First-principles data

LDA run on C₂H₅F₆N₂Sb in P2₁/c finished: m_e* = 1.44 m0
HISS+SOC run on C₁₂H₃₀I₄N₂ in C2/m, at 6 GPa finished: m_e* = 1.35 m0